Computed values

[r2SCAN meta-GGA] InGaZnO₄ in the amorphous state, Zn atom (bonded to 4 O; 3.76 Å from the defect) at an O vacancy holding one H (charge +1; as H on metal; the missing O was bonded to 3 In and 1 Ga; nearest metals In at 2.2 Å, Ga at 2.3 Å, In at 2.3 Å, In at 2.7 Å and Ga at 3.6 Å) (remark: such values missed their lab check; a learned potential made the glass; the sign means little, as η is near 1): ⁶⁷Zn NQCC (C_Q) = 23.4 MHz, quadrupolar asymmetry parameter ηQ = 0.96
[RPBE//r2SCAN+rVV10] α-cristobalite SiO₂(101) slab terminated by 4.9 single Si–OH groups per nm² of surface, etch step (*O)3Si(OCH3) + H2O(g) → (*O)2Si(OCH3)(OH) + *OH (H2O breaking the Si-O back bond), 1.63 nm² cell (remark: not checked against measurements): adsorption energy of the pre-reaction complex (negative if exothermic) = -0.35 eV, product energy relative to the separated reactants = 1.26 eV, net energy change from non-interacting reactants to product at the preferred site among those tested = 0.25 eV